Computed values

amorphous In-Ga-Zn oxide (In:Ga:Zn = 1:1:4), O atom (neighbours Ga at 1.87 Å (which has 4 O), Zn at 1.92 Å (4 O), Zn at 2.05 Å (4 O), In at 2.27 Å (6 O); 3.22 Å from the defect) at interstitial H (charge -1; as H on metal; nearest metals Ga at 1.5 Å, In at 2.3 Å, Zn at 2.5 Å, Zn at 2.5 Å and Zn at 3.1 Å) by r²SCAN ΔSCF (remark: not checked against measurements; a learned potential made the glass; usually not the lowest form at this charge; includes a lasting rearrangement of the glass; without the cell's charged background, about 0.2 eV higher per unit of positive charge) -> core-level O 1s binding-energy shift (relative to its element's mean in the defect-free film) 0.44 eV
Mo3Al (space group Pm-3n, #223), Mo-on-Al antisite defect (Mo_Al) by RPBE + dilute-defect thermodynamics (remark: not checked against measurements) -> effective (Arrhenius) formation energy at 300 °C (stoichiometric crystal) 1.24 eV, effective (Arrhenius) formation energy at 300 °C (0.2 at.% excess Al) 2.48 eV, effective (Arrhenius) formation energy at 300 °C (0.2 at.% excess Mo) 0.00 eV